The reaction Hf(NEtMe)4 → HfC12H32N4(H)* (in which the surface's O-H bond parts, with what it took from the surface in brackets; Hf(NEtMe)4 = tetrakis(ethylmethylamido)hafnium) at a full inhibitor layer of (dimethylamino)trimethylsilane (bound by SiMe3(NMe2) + H* → SiC3H9* + C2H7N; 2.5 per nm²), less one molecule per cell, on a-HfO2 (6.7 OH/nm²) (10 Pa gas pressure, 1.19 nm² cell) was studied in transition-state theory on ωB97M-V//r²SCAN+rVV10 (remark: not checked against measurements; a product has no bond to the surface, and might desorb; crowded by its periodic images; one patch of a glass that a learned potential made; the product can fall back, so it assumes a further step that takes 1 s; with estimated vibrations), where its log10 of net reaction events per site per second at 150 °C, disregarding competing reactions equals -6.7, its log10 of net reaction events per site per second at 250 °C, disregarding competing reactions equals -8.9 and its log10 of net reaction events per site per second at 350 °C, disregarding competing reactions equals -10.4.